At the r2SCAN level, P replacing Al at the Σ7 (321) symmetric tilt boundary about [-111] in CsCl-type NiAl (solute replacing Al at 2.8 Å from the GB plane, coverage of 1 atom per 0.92 nm²) (remark: not checked against measurements) shows an E_seg vs. substitutional solute in bulk NiAl (E_seg < 0: segregation favored) of -0.26 eV.